Calculations on orthorhombic TiWO5 [Pmn21, No. 31] with PET-MAD-S 1.6 (machine-learned potential) yield a lowest optical phonon at the zone centre (negative if imaginary) of 27.70 cm⁻¹.
Calculations on orthorhombic TaMoN2 [Imm2, No. 44] with MACE-MPA-0 (machine-learned potential) yield a lowest optical phonon at the zone centre (negative if imaginary) of 101.4 cm⁻¹.